According to DFT-r2SCAN, Hg$_2$GeSiP$_4$ in I$\bar{4}$, tetragonal has an elastic modulus c$_{11}$ of 120 GPa, an elastic modulus c$_{12}$ of 58.0 GPa, an elastic modulus c$_{13}$ of 62.6 GPa, an elastic modulus c$_{33}$ of 112 GPa, an elastic modulus c$_{44}$ of 56.7 GPa and an elastic modulus c$_{66}$ of 57.2 GPa.
At the DFT-r2SCAN level, Ba$_3$CaSb$_2$O$_9$ in C2/c, monoclinic shows a Ba-projected ⟨ω$_{ph}$⟩ of 89 cm-1, a Ca-projected ⟨ω$_{ph}$⟩ of 265 cm-1, a Sb-projected ⟨ω$_{ph}$⟩ of 240 cm-1 and an O-projected ⟨ω$_{ph}$⟩ of 392 cm-1.
According to DFT-r2SCAN, popovite (Cu$_5$O$_2$(AsO$_4$)$_2$) has a mass-specific isochoric heat capacity at 298 K of 0.512 J/g·K.
According to r²SCAN with spin–orbit coupling, p-type carriers in Ca$_5$Si$_3$ in I4/mcm, tetragonal (remark: The undoped crystal's own electrons and holes change the coefficient by 10 μV/K or more up to 10²¹ per cm³ at 300 K, up to 10²¹ at 600 K and up to 10²¹ at 900 K, and the second set's often at heavier doping and lower temperature too. Those values, of which some even have their sign reversed, hang on the overlap, and on giving electrons and holes the same relaxation time. r2SCAN can close a real gap. HSE06 gives these bands no gap) has a S at carrier concentration 1e+18 cm⁻³ and T = 300 K of 6 μV K⁻¹, a S at carrier concentration 1e+19 cm⁻³ and T = 300 K of 7 μV K⁻¹, a S at carrier concentration 1e+20 cm⁻³ and T = 300 K of 18 μV K⁻¹ and a S at carrier concentration 1e+21 cm⁻³ and T = 300 K of 56 μV K⁻¹.
According to HSE06 with spin–orbit coupling, p-type carriers in Li$_2$B$_6$O$_9$F$_2$ in Cc, monoclinic (remark: The holes are so heavy that they may hop rather than move in bands, which the calculation assumes) has a S at carrier concentration 1e+18 cm⁻³ and T = 600 K of 769 μV K⁻¹, a S at carrier concentration 1e+19 cm⁻³ and T = 600 K of 571 μV K⁻¹, a S at carrier concentration 1e+20 cm⁻³ and T = 600 K of 372 μV K⁻¹ and a S at carrier concentration 1e+21 cm⁻³ and T = 600 K of 170 μV K⁻¹.
At the r²SCAN+U level, Sr2YFeO5 in Cmc21 shows a Sr root mean square displacement (1D RMSD) at 0 K of 0.040 Å, an Y root mean square displacement (1D RMSD) at 0 K of 0.035 Å, a Fe root mean square displacement (1D RMSD) at 0 K of 0.040 Å and an O root mean square displacement (1D RMSD) at 0 K of 0.059 Å.
According to DFT-r2SCAN, LaAs$_2$P in Pm, monoclinic has a P a-axis RMS displacement at 298 K of 0.081 Å, a root mean square displacement (RMSD) of P along the crystallographic b axis at 298 K of 0.085 Å and an rms thermal displacement of P atoms parallel to c at 298 K of 0.093 Å.
At the DFT-r2SCAN level, rock-salt sodium chloride in Fm$\bar{3}$m, cubic shows a distance between the nearest sodium and chlorine atoms of 2.80 Å.